Computed values

| Compound | Symmetry | Functional | Theoretical E$_{g}$ [eV] |
|---|---|---|---|
| Fe$_{2}$Ba$_{2}$NaN$_{3}$ | C2/c | HSE | 1.53 |
| MoPa$_{2}$MnO$_{8}$ | I$\bar{4}$m2 | HSE | 3.13 |